compound; symmetry; system; theory; remark; m_e* [m_0]
Zr₂SnPtS₈ (zirconium tin platinum sulfide); C2/m; ultrathin sheet, 2 ML; PBE+D3(BJ); doubtful; 0.56
Cs₂TeSe₄; C2/m; -; DFT (PBEsol); -; 0.40
ordered BeTe₀.₅Se₀.₅; P4̄m2; -; DFT (PBE); -; 0.33
K₄AgAuP₂ (potassium silver gold phosphide); C2/m; -; AM05; -; 0.29